Computed values

When C at the O position neighboring Sc at the Hf position (C_O–Sc_Hf) in Hf1 O4 Zr1 (Pc, No. 7) (polar orthorhombic phase, Hf and Zr in alternate (001) planes, charge 0, spin 1/2, on the O site with 2 Hf and 1 Zr at a mean 2.11 Å, about C1 symmetry, nucleus: Sc with 6 O at 2.03 to 2.28 Å and 1 C at 2.26 Å, part of the defect, 2.26 Å from the atom with the most spin) is calculated with PBEsol on HSE06 geometries (remark: transition-metal guests' couplings missed their lab check; this charge is never the stable one), the Fermi contact hyperfine coupling of ⁴⁵Sc is -7.59 MHz and the ⁴⁵Sc dipolar hyperfine coupling constant T (A_∥ = a_iso + 2T) is 2.65 MHz.